Q: What does r2SCAN give for ReSTe (P-6m2)?
A: The density of states at the Fermi energy is 0.579 states/eV per atom, the spin polarisation near the Fermi level is 21.62 % and the max. atomic spin moment m_s is 0.755 μ_B.

Q: What does PBEsol give for Bi3As5 (R3m)?
A: The lowest zone-center optical phonon frequency (negative if imaginary) is 37.01 cm-1.

Q: What does PBE+D3(BJ) give for LiInO2 (R-3m) (+0.75% [0001] uniaxial strain)?
A: The lowest zone-center optical phonon frequency (negative if imaginary) is 124.3 cm-1.

Q: What does LDA give for ordered Sn0.3Ge0.7 (R3m)?
A: The near-Fermi-level density of states (DOS, window half-width ≈ 0.2 eV) is 0.126 states/eV per atom.